First-principles data

r²SCAN+rVV10 predicts that the Zr5Si3(0001)/TlInSe2(100) interface has a shortest interatomic distance across the interface of 2.58 Å and a dipole-induced potential shift at the interface of -1.91 eV.

DFT (r2SCAN) gives the copper cadmium indium selenide Cu2CdIn2Se5 (C222_1, No. 20) a shear modulus μ of 21 GPa and an elastic modulus of 57 GPa.

r²SCAN+rVV10 with HSE06 band edges gives Cmc21 Mg2PN3(100) on P42/mnm SnO2(101) a valence band offset (film relative to the substrate) of 1.01 eV and a conduction band offset (film relative to the substrate) of 3.30 eV.

r²SCAN+rVV10 with HSE06 band edges gives the MnTe(10-10)/PbI2(0001) [4H polytype] heterojunction a valence band offset (film relative to the substrate) of 1.30 eV and a conduction band offset (film relative to the substrate) of 0.168 eV.

r²SCAN+rVV10 predicts that the RuSi(110)/SiGe(110) interface has a separation work of 2.82 J/m2, a shortest interatomic distance across the interface of 2.34 Å and a dipole-induced potential shift at the interface of 0.320 eV.

DFT (r2SCAN) gives the (101) surface plane of bismuth orthoniobate (BiNbO4) (Pnna, No. 52) a surface energy per unit area of 0.7 J/m2.

r²SCAN+rVV10 with HSE06 band edges gives Cu(110)/Sr2Nb2O7(010) (remark: this method failed a lab check: a barrier's change between two metals on one substrate) an n-type Schottky barrier height of 0.121 eV and a p-type Schottky barrier height of 3.93 eV.

r²SCAN+rVV10 gives P212121 Rb2S5(001) on Cmce P(010) a separation work of 0.281 J/m2, a shortest interatomic distance across the interface of 3.24 Å and a dipole-induced potential shift at the interface of -0.326 eV.

DFT (r2SCAN) gives the mercury niobium telluride HgNb6Te8 (P-3, No. 147) an enthalpy of formation of -0.5 eV atom⁻¹.

DFT (r2SCAN) predicts that PtSc on amorphous HfO2 (remark: a learned potential made the glass; this method failed a lab check: effective work function on HfO₂) has an effective metal work function of 3.50 eV.

r²SCAN+rVV10 gives the K2PdCl6(100)/BeSiN2(010) interface a separation work of 0.369 J/m2, a shortest interatomic distance across the interface of 2.29 Å and a dipole-induced potential shift at the interface of -1.61 eV.

DFT (r2SCAN) predicts that La4Rh2Au intermetallic (I-42d, No. 122) has a net magnetization of 0.0 μB/atom.

r²SCAN+rVV10 predicts that the Os(10-10)/NbBO4(110) interface (remark: this method failed a lab check: work of separation) has a separation work of 1.97 J/m2.

r²SCAN+rVV10 gives the WSi2(001)/WC(10-10) interface a separation work of 3.60 J/m2, a shortest interatomic distance across the interface of 1.83 Å and a junction contact potential of -0.832 eV.

r²SCAN+rVV10 gives the SrNb4O6(001)/Cu(100) interface a separation work of 1.44 J/m2, a shortest interatomic distance across the interface of 3.05 Å and a junction contact potential of -2.17 eV.

r²SCAN+rVV10 gives the GaAs(110)/Mg2Si(111) interface a separation work of 0.662 J/m2, a shortest interatomic distance across the interface of 2.53 Å and a dipole-induced potential shift at the interface of 1.31 eV.